Within PBEsol+D3(BJ), monoclinic Sr₅BiPO₂ (No. 8) is found to have a mean electron mass of 0.17 m_e.
Within r²SCAN, monoclinic RuFeP₄ (No. 10) (+2% equibiaxial strain in (001)) is found to have a mean electron mass of 1.17 m_e.